Relaxed structures from a DFT study of the gas-phase oxidative addition Rh(C2H4)(acac) + HBr → RhH(C2H4)(acac)Br; acac: acetylacetonate

They can include metastable forms and fragments. Learned potentials proposed many of the starting structures.

A free molecule (1 Br, 7 C, 12 H, 2 O and 1 Rh atoms, singlet), relaxed in ωB97X-D3(BJ):
23
pbc="F F F"
Rh 0.448 1.023 -1.033
Br 2.191 1.828 -2.487
C -0.996 2.308 -2.013
H -1.947 1.775 -1.913
H -0.612 2.475 -3.024
C -0.475 3.007 -0.944
H -1.015 3.047 0.006
H 0.318 3.743 -1.1
C -2.26 -0.939 1.681
H -3.112 -1.075 0.997
H -2.476 -0.055 2.301
H -2.164 -1.823 2.324
C -1.015 -0.678 0.869
O -1.085 0.343 0.109
C 0.083 -1.544 0.989
H -0.013 -2.375 1.688
C 1.278 -1.465 0.25
C 2.34 -2.519 0.439
H 2.545 -2.996 -0.531
H 2.049 -3.283 1.172
H 3.271 -2.031 0.763
O 1.58 -0.571 -0.606
H 1.069 1.806 0.064

The reactants' complex (1 Br, 7 C, 12 H, 2 O and 1 Rh atoms, singlet), relaxed in ωB97X-D3(BJ):
23
pbc="F F F"
Rh -0.085 1.401 0.5
C -1.482 2.807 -0.162
H -1.972 2.412 -1.058
H -1.04 3.804 -0.282
C -1.853 2.335 1.109
H -1.707 2.955 2.002
H -2.633 1.572 1.204
C -1.849 -2.055 -1.301
H -1.451 -3.035 -1.595
H -2.266 -1.547 -2.183
H -2.673 -2.198 -0.585
C -0.799 -1.169 -0.67
O -1.211 -0.012 -0.356
C 0.505 -1.679 -0.484
H 0.682 -2.701 -0.818
C 1.59 -1 0.088
C 2.921 -1.705 0.209
H 3.218 -1.732 1.269
H 2.896 -2.729 -0.186
H 3.685 -1.125 -0.332
O 1.575 0.195 0.535
Br 1.426 3.062 1.559
H 2.522 2.143 1.536
